At the HSE06 level, monoclinic (P21/c) ZrO2 with La on 6.25% of the cation sites, Ge on 3.12% of the cation sites and compensating vacancies on 1.56% of the O sites (stress-free, one quasi-random Zr29La2GeO63 cell) shows a mean static permittivity (at fixed strain) of 20.8, a lowest principal static permittivity (at fixed strain) of 17.6, a middle principal static permittivity (at fixed strain) of 21.1 and a highest principal static permittivity (at fixed strain) of 23.7.
According to r2SCAN, tetragonal (P42/nmc) ZrO2 co-doped with 6.25 at.% Ba and 6.25 at.% Mo (cation basis) (fully relaxed, single Zr28Ba2Mo2O64 SQS) (remark: the same calculation in r2SCAN+rVV10 missed its lab check; the tetragonal cell is distorted, and is tetragonal only on average) has a mean static permittivity (at fixed strain) of 41.6, a lowest principal static permittivity (at fixed strain) of 24.6, a middle principal static permittivity (at fixed strain) of 44.4 and a highest principal static permittivity (at fixed strain) of 55.9.
According to r2SCAN, polar o-ZrO2 with 6.25% of the cations replaced by Gd and 1.56% of the O sites left vacant as compensation ((001) thin film under +2% biaxial strain, one quasirandom Zr30Gd2O63 supercell) (remark: not checked against measurements) has a mean static permittivity (at fixed strain) of 29.6, a static permittivity normal to the film (at fixed strain) of 33.0, a mean optical permittivity of 4.94, a static permittivity along the long axis a (at fixed strain) of 22.7, a static permittivity along b (at fixed strain) of 32.9 and a static permittivity along the polar axis c (at fixed strain) of 33.0.
At the LDA level, ZrO2 with the monoclinic P21/c structure, Al acceptors on 6.25% of the cation sublattice, O-site vacancies (1.56%) providing charge compensation (coherent with the (001) plane of the polar phase at 0% biaxial strain, in its own most stable orientation, one SQS supercell (Zr30Al2O63)) (remark: not checked against measurements) shows a mean static permittivity (at fixed strain) of 19.0, a static permittivity normal to the film (at fixed strain, with its long axis along the film's normal and its twofold axis in the film's plane) of 16.1, a mean optical permittivity of 5.19, a lowest principal static permittivity (at fixed strain) of 15.8, a middle principal static permittivity (at fixed strain) of 20.1 and a highest principal static permittivity (at fixed strain) of 21.1.
At the LDA level, Ba-doped SrTiO3 perovskite (3 Ba replacing Sr per 4 f.u.) (lowest arrangement found, (111) film at -2% biaxial strain, space group Pm, pseudocubic axes a ≤ b ≤ c, single domain at 0 K and fixed strain) (remark: the same calculation in r2SCAN+rVV10 missed its lab check; functionals disagree over twofold along one direction; functionals disagree on how polar it is; for one orientation of the dopants; the cell is polar, so this may be a frozen ferroelectric's response; omits the quantum motion that keeps real SrTiO3 non-polar) shows a mean static permittivity of 283, a static permittivity normal to the film of 335, a static permittivity along a of 307, a static permittivity along b of 272 and a static permittivity along c of 272.
According to PBEsol, P21/c-phase Hf0.5Zr0.5O2 with an uncompensated oxygen-vacancy concentration of 3.12% of oxygen sites (coherent with the (111) plane of the polar phase at 0% biaxial strain, in its own most stable orientation, one SQS supercell (Hf16Zr16O62)) (remark: not checked against measurements; the monoclinic phase is strongly distorted) has a mean static permittivity (at fixed strain) of 25.7, a static permittivity normal to the film (at fixed strain, with its long axis at about 55° to the film's normal, its twofold axis at about 55° to the film's normal and the normal within its acute angle) of 22.3, a mean optical permittivity of 5.60, a lowest principal static permittivity (at fixed strain) of 17.3, a middle principal static permittivity (at fixed strain) of 24.1 and a highest principal static permittivity (at fixed strain) of 35.6.
According to r2SCAN+rVV10, ZrO2 (polar orthorhombic, Pca2_1) co-doped with Gd on 6.25% and Ce on 3.12% of cation sites, with charge-compensating vacancies on 1.56% of the O sublattice (fully relaxed, single Zr29Gd2CeO63 SQS) has a mean static permittivity (at fixed strain) of 26.3, a static permittivity along the long axis a (at fixed strain) of 22.0, a static permittivity along b (at fixed strain) of 27.3 and a static permittivity along the polar axis c (at fixed strain) of 29.7.
According to PBEsol, polar orthorhombic (Pca21) HfO2 with Er on 6.25% of the cation sites and compensating vacancies on 1.56% of the O sites (stress-free, one quasi-random Hf30Er2O63 cell) has a mean static permittivity (at fixed strain) of 22.2, a static permittivity along the long axis a (at fixed strain) of 19.8, a static permittivity along b (at fixed strain) of 24.0 and a static permittivity along the polar axis c (at fixed strain) of 22.9.